Computed values

r²SCAN with semicore states gives an O atom (bonded to 2 In and 1 Ga at 1.86 to 2.11 Å) in non-crystalline InGaZnO$_4$ (defect-free, melt-quenched sample 6) (remark: such values missed their lab check; a learned potential made the glass) a ¹⁷O quadrupole coupling constant (C_Q) of 5.88 MHz.